First-principles data

bixbyite Y₂O₃, pair made of a vacancy on the O sublattice and Al substituting for Y, charge +1, spin 1/2, on the Y site with 6 O at a mean 2.28 Å, about C1 symmetry, nucleus: Y with 5 O at 2.21 to 2.37 Å, with the most spin | PBEsol on HSE06 geometries | net spin within the atom's Voronoi cell 0.221 electrons
free-standing SnO monolayer with an Cl adatom | HSE06 hybrid DFT | equilibrium charge state at midgap -1 e | upper limit of the stable charge-state range 1 e | q_min (stable charge states) -1 e